With rev-vdW-DF2, we obtain for atomically adsorbed chlorine on I-covered Al₃Ta(110) (Al-terminated, initial I coverage 4.3 per nm²) (lateral cell area: 1.4 nm²) a shortest Cl-Al distance (adsorbate Cl, surface Al) of 2.36 angstrom. Calculations on the complex formed by a substitutional Mg impurity at the Ga site and a substitutional Zn impurity at the Ga site (MgGa–ZnGa) in monoclinic gallium sesquioxide (charge -1, spin 1/2, on the Ga site with 4 O at a mean 1.84 Å and the Ga site with 6 O at a mean 2.00 Å, about C1 symmetry, nucleus: Ga with 4 O at 1.83 to 1.86 Å, 3.3 Å from the atom with the most spin) with DD-PBE0 on HSE06 geometries yield a ⁶⁹Ga quadrupolar coupling constant CQ of -18.4 MHz and a Voronoi spin population of the atom of -0.002 electrons. With ωB97X-D3(BJ), we obtain for the product complex for the gas-phase ligand-exchange reaction IrH₂F₄ + AlH₃ → IrH₃F₃ + AlH₂F (multiplicity = 2) a scissile Ir–F bond distance of 3.67 angstrom, a Mayer bond index of the Ir-F bond that the reaction cleaves of 0.00, a scissile Al–H bond distance of 4.10 angstrom, a Mayer bond index of the Al-H bond that the reaction cleaves of 0.00, a r_Ir–H (bond formed during the reaction) of 1.59 angstrom and an iridium-hydrogen bond order from Mayer analysis for the bond that the reaction forms of 0.69. With r2SCAN+rVV10, we obtain for a surface O atom (bonded to Si, and to Si of the adsorbate; 0.1 Å above the adsorbate-free surface's top heavy atom) beside the adsorbed product of the step O-SiH(NMe2)2* + H2O2 → O-Si(NMe2)2(OH)* + H2O (earlier: SiH(NMe2)3 binds at O-H and loses NMe2 as HNMe2) on (101) face of alpha-cristobalite SiO₂ carrying 4.9 hydroxyls per square nanometre as single silanols (areal coverage of 0.61 per square nanometer) (remark: the product may have lower forms) an O–Si bond length of 1.60 angstrom and a surface–adsorbate O–Si bond length of 1.61 angstrom. Calculations on an O atom (bonded to 3 In; to 4 In without the defect; 3.70 Å from the defect) at interstitial H (charge +1; as a hydroxyl; nearest metals Zn at 2.4 Å, Zn at 2.5 Å, In at 2.5 Å, Ga at 2.7 Å and In at 2.7 Å) in In-Ga-Zn oxide (amorphous, 2:1:3 metal atomic ratio) with LAK on r2SCAN geometries (remark: such values missed their lab check; a learned potential made the glass; includes a lasting rearrangement of the glass) yield a ¹⁷O quadrupole coupling C_Q (eQV_zz/h) of 4.28 MHz. With LAK on r2SCAN geometries, we obtain for an O atom (bonded to 3 In and 1 Zn; 3.78 Å from the defect) at interstitial H (charge +1; as a hydroxyl; nearest metals In at 2.5 Å, Zn at 2.5 Å, Zn at 2.8 Å, In at 2.9 Å and In at 3.0 Å) in In-Ga-Zn oxide (amorphous, 3:2:1 metal atomic ratio) (remark: such values missed their lab check; a learned potential made the glass) a ¹⁷O quadrupole coupling C_Q (eQV_zz/h) of 2.64 MHz. Calculations on dissolved Ca in NbC [Fm-3m] (rich limits set by the pure elements or spontaneous vacancies, ignoring other compounds) with optB86b-vdW on r2SCAN geometries (remark: the same calculation in r2SCAN missed its lab check; this route is in doubt) yield an equilibrium Ea for Nb-vacancy-assisted diffusion from the ground-state site, Nb-rich of 8.69 eV and a Q (V_Nb mechanism, equilibrium, C-rich, from the most stable site) of 8.56 eV. With PBEsol ΔSCF on r2SCAN geometries, we obtain for an N atom (bonded to 3 Ta at 2.06 to 2.68 Å and 2 Hf at 2.10 to 2.15 Å; 0.8 Å from the defect's centre; 1.5 Å into the monoclinic HfO2(001) from the electrode's outer plane) at an O vacancy (1.9 Å into the monoclinic HfO2(001) from the electrode's outer plane) in a stack of TaN(001)/m-HfO₂(001)/TaN(001) stack (remark: atoms' shifts narrowly missed their lab check; one small model of the interface; the stack has a lower, rebuilt form; atoms move off their sites) a Fermi-level-referenced N 1s binding energy (calibrated with one measured line) of 397.30 eV, a shift in the nitrogen 1s binding energy from its average in the interior of the electrode in the structure without the defect of -0.71 eV, an initial-state component of the N 1s binding-energy shift, referenced to the average peak position inside the electrode in the defect-free structure of -0.80 eV and a N 1s final-state shift vs. the mean peak position in the electrode interior in the absence of the defect of 0.09 eV. Calculations on an In atom (bonded to 6 O; 2.48 Å from the defect) at interstitial H (charge +1; as a hydroxyl; nearest metals Zn at 2.4 Å, In at 2.5 Å, In at 2.6 Å, In at 2.7 Å and Zn at 2.8 Å) in In-Zn-O in the amorphous phase (In:Zn at. ratio 2:1) with r2SCAN (remark: not checked against measurements; a learned potential made the glass; without the cell's charged background, about 0.2 eV higher per unit of positive charge; with the core hole its sign may differ) yield an In 1s BE shift (initial state only) vs. mean In BE of the defect-free film of -0.14 eV and an initial-state ΔBE(In 1s) vs. the same atom without the defect of 0.28 eV. Calculations on the complex formed by a N-on-B antisite and a H interstitial (N_B–Hᵢ) in h-boron nitride [P6₃/mmc] (at the measured lattice, charge -2, spin 1/2, about C1 symmetry, nucleus: N with 1 N at 1.35 Å and 2 B at 1.44 to 1.51 Å, 1.35 Å from the atom with the most spin) with HSE06 yield a ¹⁴N isotropic hyperfine coupling constant of 44.1 MHz, an axial part b of the ¹⁴N hyperfine interaction (A∥ = a_iso + 2b) of 20.7 MHz, a ¹⁴N quadrupole coupling constant e²qQ/h of 3.57 MHz, an asymmetry of the EFG tensor of 0.22, a Voronoi spin population of the atom of 0.345 electrons and a l = 0 projected spin population in the atom's PAW sphere of 0.019 electrons. With r2SCAN, we obtain for an In atom (with a share of the trapped electrons; neighbours O at 2.11, 2.19, 2.20 and 2.22 Å; nearest metal In at 2.96 Å; 1.9 Å from the defect) at an O vacancy (charge 0; the missing O was bonded to 4 In; nearest metals In at 1.8 Å, In at 1.9 Å, In at 1.9 Å, In at 3.6 Å and In at 3.7 Å) in In-Ga-Zn oxide (amorphous, 5:1:3 metal atomic ratio) (remark: such values missed their lab check, which had only other elements; a learned potential made the glass) a ¹¹⁵In quadrupolar coupling constant C_Q of 247 MHz and an asymmetry ηQ of the quadrupole coupling tensor of 0.72. Calculations on solid Ti(iPr-amd)2Cl2 (molecular crystal, space group P21/c, 8 formula units per primitive cell, hypothetical packing copied from the Zr analogue) with r2SCAN+rVV10//rev-vdW-DF2 (remark: the same calculation in rev-vdW-DF2 missed its lab check on differences between like compounds; the crystal wasn't fully relaxed) yield a static sublimation energy without vibrational contributions of 140.7 kJ/mol and a ΔH_sub(298 K) estimated as ΔE_static − 2RT of 135.7 kJ/mol.